| compound | symmetry | method | energy of formation [eV/atom] |
|---|---|---|---|
| 1T-NbSe2 | P-3m1 | RPA@r²SCAN | -0.90 |
| ordered Ta0.5Nb0.5Re2Mo | P-4m2 | GGA-PBEsol | -0.06 |